DFT results

amorphous oxide with a metal composition of In:Ga:Zn = 5:1:3, O atom (bonded to 3 In at 2.07 to 2.12 Å), defect-free, quenched sample 4
functional: LAK on r2SCAN geometries
remark: such values missed their lab check; a learned potential made the glass
quadrupole coupling C_Q of ¹⁷O: 3.52 MHz

hydrogenated a-SiCN containing 21 atom % H (Si<sub>46</sub>N<sub>32</sub>C<sub>26</sub>H<sub>28</sub> supercell), one H2O molecule, at one cell's lowest site, centred 2.06 Å from the nearest atom of the undisturbed glass, closest contact H to N 1.80 Å
functional: rev-vdW-DF2 on r2SCAN+rVV10 geometries
remark: not checked against measurements; the glass is a bond-switching model; for the intact gas, which may also react with the glass
solution energy (from the free gas, negative if bound): -0.84 eV

the gas-phase ligand exchange MoH2Cp2 + Al(CH3)2Cl → MoHCp2Cl + AlH(CH3)2
functional: transition-state theory with Eckart tunneling on PW6B95-D3(BJ)//ωB97X-D3(BJ)
remark: not checked against measurements
log10 of the rate constant in cm³ molecule⁻¹ s⁻¹ (100 °C, high-pressure limit): -27.2
log10 of the rate constant in cm³ molecule⁻¹ s⁻¹ (200 °C, high-pressure limit): -24.8
log10 of the rate constant in cm³ molecule⁻¹ s⁻¹ (300 °C, high-pressure limit): -23.1
log10 of the rate constant in cm³ molecule⁻¹ s⁻¹ (400 °C, high-pressure limit): -22.0

zircon-type hafnium(IV) silicate, aluminum atom occupying a hafnium lattice site (Al<sub>Hf</sub>)
functional: r2SCAN with HSE06 band edges
remark: this method missed its lab check
highest stable charge: 1 e
lowest stable charge: -1 e

clean C54-TiSi<sub>2</sub>(001), MoCl5 adsorbed on a full inhibitor layer of trimethoxy(propyl)silane (bound by Si(nPr)(OMe)3 → SiC5H13O2* + CH3O*; 1.3 per nm²), less one molecule per cell,, 1.57 nm² cell, gas at 10 Pa
functional: transition-state theory on optB88-vdW//r2SCAN+rVV10
remark: not checked against measurements; the slab has a lower form; with estimated vibrations
log10 of the equilibrium fractional coverage by the intact molecule, ignoring reactions (400 °C): 0.0

amorphous In-Ga-Zn oxide (In:Ga:Zn = 1:3:2), Zn atom (neighbours O at 1.94, 1.94, 1.98 and 2.07 Å; nearest metal Ga at 2.97 Å; 2.38 Å from the defect) at interstitial H (charge +1; as a hydroxyl; nearest metals Zn at 2.4 Å, Zn at 2.5 Å, In at 2.6 Å, Zn at 2.7 Å and Zn at 3.0 Å)
functional: HSE06 on r2SCAN geometries
remark: such values missed their lab check; a learned potential made the glass
quadrupole coupling C_Q of ⁶⁷Zn: -18.9 MHz
field-gradient asymmetry η: 0.74

cubic gallium(III) antimonide, germanium atom occupying a gallium lattice site (Ge<sub>Ga</sub>), charge +1, no free-carrier scattering, 1e20 defects/cm³
functional: HSE06 (partly with r2SCAN force constants) + T-matrix and Boltzmann transport
remark: the same calculation in r2SCAN missed its lab check on dopants that give free carriers; the defect's scattering is probably a little low; the change in the bonds probably reaches beyond the atoms calculated
mean phonon-defect scattering rate (0.5 THz): 0.0022 ns⁻¹
mean phonon-defect scattering rate (1 THz): 0.042 ns⁻¹
mean phonon-defect scattering rate (1.5 THz): 1.5 ns⁻¹
mean phonon-defect scattering rate (2 THz): 8.4 ns⁻¹
mean phonon-defect scattering rate (3 THz): 1.4 ns⁻¹

beta-Si3N4 (space group P63/m), Y on Si's site, net spin 2 μB at charge +1 and 1 μB at charge 0
functional: r²SCAN
remark: it has rearranged away from the named sites; one charge would lose its carrier to a band; from an extrapolated curve; such barriers missed their lab check, and real ones can be far lower
Marcus capture barrier (hole capture at charge 0): 0.21 eV